When Al2WN3 [No. 139] is calculated with r2SCAN, the net magnetization is 0.0 Bohr magnetons per atom. When HfTi5N4 [No. 12] is calculated with r2SCAN, the net magnetization is 0.0 Bohr magnetons per atom. When iridium ditelluride [No. 12] is calculated with vdW-DF-cx, the net magnetization is 0.0 Bohr magnetons per atom. We ran r2SCAN on Ba2La2TiNb2O12 [No. 148] and found that its net magnetization is 0.0 Bohr magnetons per atom. We ran r2SCAN on CsAlSeS [No. 9] and found that its net magnetization is 0.0 Bohr magnetons per atom. When Mg4Ag3AuSb4 [No. 120] is calculated with r2SCAN, the net magnetization is 0.0 Bohr magnetons per atom. When Pt3S2 [No. 166] is calculated with vdW-DF-cx, the net magnetization is 0.0 Bohr magnetons per atom. We ran r2SCAN on Gd6Si3B [No. 38] and found that its net magnetization is 4.7 Bohr magnetons per atom. We ran r2SCAN on KNa2Pb3Mg3In3Se12 [I222] and found that its net magnetization is 0.0 Bohr magnetons per atom. We ran r2SCAN on CaLa3Rh4O14 [No. 53] (remark: the magnetic order is undecided) and found that its net magnetization is 0.0 Bohr magnetons per atom. We ran r2SCAN+rVV10 on NaInGeSe4 [No. 82] and found that its net magnetization is 0.0 Bohr magnetons per atom. When Li5Sc4TiIr4InSn5 [I-4] is calculated with r2SCAN, the net magnetization is 0.0 Bohr magnetons per atom. We ran PBE0 on RbTlEr4Ta2W4O24 [No. 5] (remark: 4f moments left out) and found that its net magnetization is 0.0 Bohr magnetons per atom. When vanadium diphosphide [No. 12] is calculated with r2SCAN, the net magnetization is 0.0 Bohr magnetons per atom. We ran r2SCAN on V2P2O7 [No. 15] and found that its net magnetization is 0.0 Bohr magnetons per atom. When MgRh2Se4 [No. 227] is calculated with r2SCAN+rVV10, the net magnetization is 0.0 Bohr magnetons per atom. We ran r2SCAN+U on CrRhF6 [No. 155] and found that its net magnetization is 0.0 Bohr magnetons per atom. We ran r2SCAN on LaSeS [No. 100] and found that its net magnetization is 0.0 Bohr magnetons per atom. We ran r2SCAN+rVV10 on CsLiSiTe3 [No. 20] and found that its net magnetization is 0.0 Bohr magnetons per atom. We ran r2SCAN+rVV10 on Ta3C2 [No. 166] and found that its net magnetization is 0.0 Bohr magnetons per atom. We ran HSE06 on ZnInAl2As3Se [No. 25] and found that its net magnetization is 0.0 Bohr magnetons per atom. When Sr2HgTaO6 [No. 2] is calculated with r2SCAN+D3 (remark: the magnetic order is undecided), the net magnetization is 0.1 Bohr magnetons per atom. When K3LiSi4 [No. 14] is calculated with r2SCAN, the net magnetization is 0.0 Bohr magnetons per atom. We ran r2SCAN on Ba4Bi2Cd2O10(O2) [P1] and found that its net magnetization is 0.0 Bohr magnetons per atom.